InAlAsP (space group #25); DFT-PBE; volumetric mass density 4.141 g/cm3; mean nearest-neighbour (NN) spacing 2.476 Å; a-axis length 4.106 Å; lattice parameter b 4.136 Å; c 5.848 Å; mean distance between the aluminum site and the 4 closest atoms 2.453 Å